Computed values

| Formula | Space group | Theory | Remark | Result |
|---|---|---|---|---|
| cubic PdCu3(110)/cubic copper(I) iodide (110) interface | - | r2SCAN+rVV10 with HSE06 band edges | this method failed a lab check: a barrier's change between two metals on one substrate | electron barrier 1.96 eV; hole barrier 0.600 eV |
| cubic titanium nitride (100)/zinc-blende aluminum antimonide (110) stack | - | r2SCAN+rVV10 | this method failed a lab check: work of separation | work of separation 0.715 J/m² |
| monoclinic W5O12 | No. 4 | r2SCAN | - | volume 11.3 Å³/atom |
| cubic zinc selenide (110)/γ-Bi2MoO6(120) stack, lattice match 3 | - | r2SCAN+rVV10 | - | work of separation 0.525 J/m²; shortest distance across 1.96 Å; interface dipole 0.622 eV |
| CrB-type nickel monoboride (010)/cubic indium oxide (110) stack | - | r2SCAN+rVV10 | this method failed a lab check: work of separation | work of separation 1.35 J/m² |
| InGaAs2(110) covered by niobium carbide | - | r2SCAN with HSE06 band edges | this method failed a lab check: a barrier's change between two contacts on one III–V crystal; this method failed a lab check: a barrier's change between two nitrides or other such compounds on Si or Ge | electron barrier -0.247 eV; hole barrier 0.766 eV |
| InAlTeO6 | P321 | HSE06 | - | computed band gap 4.14 eV |
| lead titanate/sodium antimonate heterojunction grown on SrTiO3(001) | - | a dielectric-dependent hybrid+SOC | this method failed a lab check: barrier for electrons | electron barrier from the first layer into the second -1.06 eV |
| cubic cesium lead bromide (100)/cubic silicon(100) stack | - | r2SCAN+rVV10 | - | shortest distance across 2.33 Å; interface dipole -0.510 eV |
| film of Pt3Ba on alumina | - | r2SCAN | a learned potential made the glass | work function of the parted electrode 2.00 eV; unrelaxed work of separation 1.23 J/m² |
| Fm-3m Al(110) on Fm-3m Co2MnSi(110) | - | r2SCAN+rVV10 | - | work of separation 3.44 J/m²; shortest distance across 2.38 Å; contact potential -0.664 eV |
| fcc gold(100)/trigonal lanthanum oxysulfide (0001) interface | - | r2SCAN+rVV10 with HSE06 band edges | this method failed a lab check: a barrier's change between two metals on one substrate | electron barrier 2.28 eV; hole barrier 1.81 eV |
| cubic calcium sulfide (100)/orthorhombic ruthenium diarsenide (101) stack | - | r2SCAN+rVV10 | - | work of separation 0.725 J/m²; shortest distance across 2.51 Å; interface dipole -1.34 eV |
| β-Al0.25Ga1.75O3/β-Al1.25Ga0.75O3 heterojunction grown on β-Al0.5Ga1.5O3(010) | - | a dielectric-dependent hybrid+SOC | this method failed a lab check: barrier for holes | hole barrier from the first layer into the second 0.0942 eV |
| strontium stannate/lead titanate heterojunction grown on KTaO3(001) | - | a dielectric-dependent hybrid+SOC | this method failed a lab check: barrier for electrons | electron barrier from the first layer into the second -0.358 eV |
| Pd4Al9O16 | P-3m1 | r2SCAN | - | shear modulus 97 GPa; Young's modulus 250 GPa |
| Fm-3m K2Te(110) on Cmce P(010) | - | r2SCAN+rVV10 with HSE06 band edges | - | valence offset (film less substrate) -0.694 eV; conduction offset (film less substrate) 1.69 eV |
| hexagonal niobium nitride (10-10)/orthorhombic strontium hafnate (010) stack | - | r2SCAN+rVV10 | - | shortest distance across 2.20 Å; interface dipole 1.45 eV |
| orthorhombic disilicon dinitride oxide (110)/cubic carbon(100) stack | - | r2SCAN+rVV10 | - | work of separation 3.45 J/m²; shortest distance across 1.49 Å; interface dipole -0.491 eV |
| fcc lead(110)/zinc-blende aluminum antimonide (110) stack | - | r2SCAN+rVV10 | - | shortest distance across 2.82 Å; interface dipole -0.826 eV |
| cubic strontium oxide (100)/orthorhombic barium germanate (001) stack | - | r2SCAN+rVV10 | - | work of separation 0.579 J/m²; shortest distance across 2.54 Å; interface dipole 0.204 eV |
| bcc molybdenum(111)/orthorhombic germanium selenide (100) stack | - | r2SCAN+rVV10 | - | shortest distance across 2.43 Å; interface dipole -0.102 eV |
| hexagonal NaSi2N3 | No. 169 | r2SCAN | - | energy of formation -1.09 eV/atom |
| ZnGaAlTiN4 | Pc | r2SCAN | - | energy of formation -1.08 eV/atom |
| PbYTaO6 | C2/c | r2SCAN | - | volume 13.0 Å³/atom |
| cubic iridium(100)/WC-type zirconium monotelluride (10-10) stack | - | r2SCAN+rVV10 | - | work of separation 2.39 J/m²; shortest distance across 2.62 Å; contact potential 1.06 eV |
| hexagonal lanthanum(0001)/fluorite calcium fluoride (111) interface | - | r2SCAN+rVV10 with HSE06 band edges | this method failed a lab check: a barrier's change between two metals on one substrate | electron barrier 1.76 eV; hole barrier 7.73 eV |
| hexagonal boron nitride (0001)/cubic silicon(111) stack, lattice match 2 | - | r2SCAN+rVV10 | - | shortest distance across 2.97 Å |
| film of antimony on zirconia | - | r2SCAN with HSE06 band edges | a learned potential made the glass; doubtful | hole barrier 3.33 eV |
| B2 VTc(111)/cubic cadmium fluoride (111) stack | - | r2SCAN+rVV10 | - | shortest distance across 1.88 Å; interface dipole -0.415 eV |
| monoclinic bismuth vanadate (010) covered by tetragonal calcium molybdate (001) | - | r2SCAN+rVV10 with HSE06 band edges | - | valence offset (film less substrate) -1.21 eV; conduction offset (film less substrate) 0.475 eV |
| Pm-3m NiAl(110) on Fm-3m Fe3Al(110) | - | r2SCAN+rVV10 | - | work of separation 4.27 J/m²; shortest distance across 2.49 Å; contact potential 0.0688 eV |